Computed values

| Crystal | Symmetry | Method | Remark | Result |
|---|---|---|---|---|
| PI3 | R-3 | PET-OMAD-S+D3(BJ) (machine-learned potential) | - | shear modulus (Hill average) 15.46 GPa; Young's modulus (Hill average) 37.58 GPa; elastic constant C11 53.32 GPa; elastic constant C12 10.85 GPa; elastic constant C13 9.61 GPa; elastic constant C33 35.05 GPa |
| K₄Mg₄Sb₃As | I4mm, tetragonal | PBEsol | - | shear modulus (Hill average) 16.04 GPa; Young's modulus (Hill average) 39.57 GPa; highest zone-centre vibration of the computed cell 283.6 cm⁻¹; energy of mixing from KMgAs and KMgSb in the P4/nmm structure 7.054 meV/atom; Poisson's ratio (Hill average) 0.233; longitudinal speed of sound in a polycrystal 3.807 km/s |
| Ga₂Al₂Se₅S | Cm, monoclinic | PET-OMAD-S (machine-learned potential) | - | shear modulus (Hill average) 23.57 GPa; Young's modulus (Hill average) 61.45 GPa; highest zone-centre vibration of the computed cell 426.6 cm⁻¹; energy of mixing from GaAlS3 and GaAlSe3 in the Cm structure 3.409 meV/atom; Poisson's ratio (Hill average) 0.304; longitudinal speed of sound in a polycrystal 4.181 km/s |
| Co₄Cu | Immm, orthorhombic | MEAM (force field) | - | shear modulus (Hill average) 73.37 GPa; Young's modulus (Hill average) 193.2 GPa; Poisson's ratio (Hill average) 0.317; longitudinal speed of sound in a polycrystal 5.577 km/s; transverse speed of sound in a polycrystal 2.888 km/s; elastic Debye temperature 428.9 K |
| D03 FeCo₃ | - | MACE-MPA-0 (machine-learned potential) | - | shear modulus (Hill average) 73.24 GPa; Young's modulus (Hill average) 195.4 GPa; energy of mixing from Fe and Co in the Im-3m structure -37.08 meV/atom; Poisson's ratio (Hill average) 0.334 |
| RuNiGe₂ | P2₁, monoclinic | SevenNet-l3i5 (machine-learned potential) | - | shear modulus (Hill average) 37.92 GPa; Young's modulus (Hill average) 104.3 GPa |
| Al₂GaAs₃ | Cc, monoclinic | GFN1-xTB (tight binding) | - | shear modulus (Hill average) 28.54 GPa; Young's modulus (Hill average) 74.46 GPa; highest zone-centre vibration of the computed cell 335.9 cm⁻¹; Poisson's ratio (Hill average) 0.305; Vickers hardness (empirical estimate) 4.309 GPa; longitudinal speed of sound in a polycrystal 4.859 km/s |
| LiCuAgTeS₃I | P1, triclinic | SevenNet-0 (machine-learned potential) | - | shear modulus (Hill average) 6.17 GPa; Young's modulus (Hill average) 17.21 GPa; highest zone-centre vibration of the computed cell 304.2 cm⁻¹; energy of mixing from Li2CuTeS3I and CuAg2TeS3I in the Cm structure 1.761 meV/atom |
| AgInI₂ | I4/mcm, tetragonal | PET-OMAD-S (machine-learned potential) | - | shear modulus (Hill average) 7.53 GPa; Young's modulus (Hill average) 20.30 GPa; elastic constant C11 30.84 GPa; elastic constant C12 17.93 GPa; elastic constant C13 17.82 GPa; elastic constant C33 31.63 GPa |
| La₃GdPt₄Bi₄ | P4̄3m, cubic | SevenNet-0+D3(BJ) (machine-learned potential) | - | shear modulus (Hill average) 26.52 GPa; Young's modulus (Hill average) 72.12 GPa; highest zone-centre vibration of the computed cell 141.8 cm⁻¹; energy of mixing from GdPtBi and LaPtBi in the F-43m structure 1.681 meV/atom; Poisson's ratio (Hill average) 0.360; longitudinal speed of sound in a polycrystal 3.261 km/s |
| HfZrMo2S8 | Pm | GFN1-xTB (tight binding) | doubtful: it relaxed to a cell whose proportions differ from the given one's by over 8% | shear modulus (Hill average) 19.72 GPa; Young's modulus (Hill average) 52.38 GPa; highest zone-centre vibration of the computed cell 364.2 cm⁻¹; Poisson's ratio (Hill average) 0.328 |
| Cd₂HgS₃ | P3m1, trigonal | r2SCAN | - | shear modulus (Hill average) 16.21 GPa; Young's modulus (Hill average) 44.61 GPa; elastic constant C11 87.66 GPa; elastic constant C12 49.09 GPa; elastic constant C13 43.36 GPa; elastic constant C33 92.52 GPa |